First-principles data

According to HSE06, a Cl substitutional on Se in a sheet of ordered W0.5Mo0.5SSe (under +2.25% of biaxial strain in its plane, 12.5% Cl) (remark: doubtful) has a net spin moment of the cell of 1 μB and a largest spin moment on one atom of 0.391 μB.
According to MS2, a neutral vacancy on the Si sublattice (next to 3 Ge and 1 Si) in ordered Si0.5Ge0.5 (space group Pmc21, #26) (24-atom cell) (remark: doubtful) has a net spin moment of the cell of 0.107 μB and a largest spin moment on one atom of 0.006 μB.
According to r2SCAN, a neutral vacancy on the Rb sublattice in RbMgBO3 (space group P63/mmc, #194) (36-atom cell) (remark: doubtful: the moment doesn't fit the electron count, so bands are partly filled on this k-mesh) has a net spin moment of the cell of 0.777 μB and a largest spin moment on one atom of 0.070 μB.
According to WC, N substituting for O (2-fold site) in TiO2 (space group Pnma) (1 in 16) has a net spin moment of the cell of 1 μB and a largest spin moment on one atom of 0.781 μB.
At the PBEsol+U level, a N substitutional on O (next to 1 Si and 1 Ti) in titanium orthosilicate (TiSiO4) (space group P321, #150) (4.17% N) shows a net spin moment of the cell of 1 μB and a largest spin moment on one atom of 0.810 μB.
At the LDA level, P at a substitutional site in sulphur (S) (space group P3221, #154) (1 in 27) shows a net spin moment of the cell of 1 μB and a largest spin moment on one atom of 0.247 μB.
At the TASK level, a vanadium substitutional on Cd in ordered Mg0.5Cd0.5Te (space group R3m, #160) (under +0.75% of biaxial strain in the (0001) plane ({111} on the underlying cubic axes), 14.3% V) shows a net spin moment of the cell of 3 μB and a largest spin moment on one atom of 2.612 μB.
According to PBEsol, a Sc substitutional on Hf (site 3 of 3) in Hf5Co4Ni intermetallic (space group P4/mmm, #123) (10% Sc) (remark: doubtful) has a net spin moment of the cell of 2.141 μB and a largest spin moment on one atom of 0.493 μB.
According to TPSS, a neutral vacancy on the W sublattice (next to 3 S and 3 Se) in ordered WS1.5Se0.5 (space group P3m1, #156) (24-atom cell) (remark: doubtful: the moment doesn't fit the electron count, so bands are partly filled on this k-mesh) has a net spin moment of the cell of 1.125 μB and a largest spin moment on one atom of 0.186 μB.
According to PBE, F substituting for O in NiO (space group R-3m) (1 in 14) (remark: doubtful) has a net spin moment of the cell of 0.000 μB and a largest spin moment on one atom of 1.396 μB.
At the PBEsol level, a neutral vacancy on the Sc sublattice in ordered Sc0.25In0.25Al0.5N (space group P3m1, #156) (32-atom cell) shows a net spin moment of the cell of 3 μB and a largest spin moment on one atom of 0.525 μB.
At the r2SCAN level, a Ba substitutional on Ca in calcium manganese fluoride CaMnF4 (space group I4/mcm, #140) (1 in 4) shows a net spin moment of the cell of 20 μB and a largest spin moment on one atom of 4.179 μB.